crystal & symmetry & system & method & remark & result \\
\hline
Bi2NTi6 (0001) surface & No. 164 & 9.6 Å film & PBEsol & - & electronic density of states near the Fermi level (within about 0.2 eV) 1.274 states/eV per atom \\
CoFeSnTi (110) surface & No. 216 & 8.5 Å film & SOGGA & - & electronic density of states near the Fermi level (within about 0.2 eV) 1.064 states/eV per atom; spin polarisation near the Fermi level -24.55 %; maximum site-projected spin moment 2.312 μB \\
CoRh2Sn (100) surface & No. 139 & 4.0 Å film & LDA & - & electronic density of states near the Fermi level (within about 0.2 eV) 1.385 states/eV per atom; spin polarisation near the Fermi level -37.12 %; maximum site-projected spin moment 1.710 μB \\
Fe4GaTi3 (110) surface & No. 123 & 10.3 Å film & PBEsol & - & electronic density of states near the Fermi level (within about 0.2 eV) 0.866 states/eV per atom; spin polarisation near the Fermi level -43.35 %; maximum site-projected spin moment 1.590 μB \\
ordered ZrIn0.5Al0.5 (100) surface & No. 139 & 8.6 Å film & optPBE-vdW & - & electronic density of states near the Fermi level (within about 0.2 eV) 0.970 states/eV per atom \\
Ba6IrO2 & C2/m & - & r²SCAN & - & electronic density of states near the Fermi level (within about 0.2 eV) 0.717 states/eV per atom \\
FePt2 & No. 139 & - & PBEsol & - & electronic density of states near the Fermi level (within about 0.2 eV) 0.783 states/eV per atom; average vF 4.811 10⁵ m/s; spin polarisation near the Fermi level -18.42 %; maximum site-projected spin moment 2.930 μB; orbital part of the moment on the most strongly magnetic element 0.059 μB \\
C2Hf8N3 (110) surface & No. 12 & 11.0 Å film & HSE06 & - & electronic density of states near the Fermi level (within about 0.2 eV) 0.457 states/eV per atom \\
Cu2Mg3Rh (10-10) surface & No. 164 & 11.4 Å film & PBEsol & doubtful & electronic density of states near the Fermi level (within about 0.2 eV) 0.386 states/eV per atom \\
ε-nickel nitride & - & - & r²SCAN & - & electronic density of states near the Fermi level (within about 0.2 eV) 0.569 states/eV per atom \\
CuSbSe (100) surface & No. 31 & 7.7 Å film & r²SCAN & - & electronic density of states near the Fermi level (within about 0.2 eV) 0.286 states/eV per atom \\
MnCoTe2 & P-4m2 & sheet, 3 layers & r²SCAN+rVV10 & - & electronic density of states near the Fermi level (within about 0.2 eV) 0.557 states/eV per atom; spin polarisation near the Fermi level 7.61 %; maximum site-projected spin moment 3.671 μB \\
Ag2Sn & No. 139 & - & vdW-DF-cx & - & electronic density of states near the Fermi level (within about 0.2 eV) 0.328 states/eV per atom \\
Pd8AuZn2 & C2/m & (001) surface, 11.8 Å film & HISS & - & electronic density of states near the Fermi level (within about 0.2 eV) 0.391 states/eV per atom \\
OsOCl2 & Immm & sheet, 2 layers & rev-vdW-DF2 & - & electronic density of states near the Fermi level (within about 0.2 eV) 0.223 states/eV per atom \\
MoTi3 (110) surface & No. 74 & 6.8 Å film & r²SCAN & - & electronic density of states near the Fermi level (within about 0.2 eV) 1.472 states/eV per atom \\
Ag5InSr & - & thin (100)-oriented layer, about 7 Å thick, with Li for the outermost Ag & HSE06 & - & electronic density of states near the Fermi level (within about 0.2 eV) 0.381 states/eV per atom \\
Pt3Ru2 & No. 166 & - & r²SCAN+SOC & - & electronic density of states near the Fermi level (within about 0.2 eV) 1.014 states/eV per atom \\
BaCaAg2Zn2 & P-3m1 & - & LDA & - & electronic density of states near the Fermi level (within about 0.2 eV) 0.618 states/eV per atom \\
Nb2Te6Zr & No. 12 & two-dimensional structure, 2 layers & LDA & doubtful: the cells may differ in a second way, such as a distortion that only some of them made, so their differences needn't come from the stated change & electronic density of states near the Fermi level (within about 0.2 eV) 0.697 states/eV per atom \\
PoTi (10-10) surface & No. 194 & 9.7 Å film & PBEsol & - & electronic density of states near the Fermi level (within about 0.2 eV) 1.316 states/eV per atom \\
B2MoNi (010) surface & No. 11 & 12.1 Å film & LDA & - & electronic density of states near the Fermi level (within about 0.2 eV) 0.390 states/eV per atom \\
AlLaPtSi2 (100) surface & No. 107 & 8.7 Å film & rev-vdW-DF2 & - & electronic density of states near the Fermi level (within about 0.2 eV) 0.406 states/eV per atom \\
Co2Y2Zn & No. 71 & - & N12 & - & electronic density of states near the Fermi level (within about 0.2 eV) 0.701 states/eV per atom \\
BiCaCu & No. 189 & - & PBEsol & - & electronic density of states near the Fermi level (within about 0.2 eV) 0.075 states/eV per atom; VRH shear modulus G 30.63 GPa; Young's modulus (Voigt–Reuss–Hill average) 77.84 GPa; elastic constant C11 84.86 GPa; elastic constant C12 31.51 GPa; elastic constant C13 45.87 GPa \\
NiAuSn6 & R-3 & (10-10) surface, 9.2 Å film & r²SCAN+rVV10 & - & electronic density of states near the Fermi level (within about 0.2 eV) 0.399 states/eV per atom \\
AsGeNiZr (100) surface & No. 129 & 5.6 Å film & r²SCAN & - & electronic density of states near the Fermi level (within about 0.2 eV) 0.870 states/eV per atom \\
SrMg2Rh2 & P4/mbm & (100) surface, 7.8 Å film & rMGGAC & - & electronic density of states near the Fermi level (within about 0.2 eV) 0.592 states/eV per atom \\
FeLaSn3 & No. 107 & - & PBEsol & - & electronic density of states near the Fermi level (within about 0.2 eV) 0.556 states/eV per atom; VRH shear modulus G 37.45 GPa; Young's modulus (Voigt–Reuss–Hill average) 97.59 GPa; elastic constant C11 149.8 GPa; elastic constant C12 44.78 GPa; elastic constant C13 57.98 GPa \\
HfPd2P2 & P-3m1 & (11-20) surface, 7.8 Å film & r²SCAN & - & electronic density of states near the Fermi level (within about 0.2 eV) 0.519 states/eV per atom \\
As2Ba2Pt (010) surface & No. 12 & 6.4 Å film & PBEsol & - & electronic density of states near the Fermi level (within about 0.2 eV) 0.427 states/eV per atom \\
IrV8 (100) surface & No. 139 & 4.4 Å film & HSE06 & - & electronic density of states near the Fermi level (within about 0.2 eV) 1.048 states/eV per atom \\